Computed values

Compound  Symmetry  Theory  Calculated electronic band gap [eV]
rhombohedral EuPb₃Cl₈  No. 166  r2SCAN+rVV10  0.00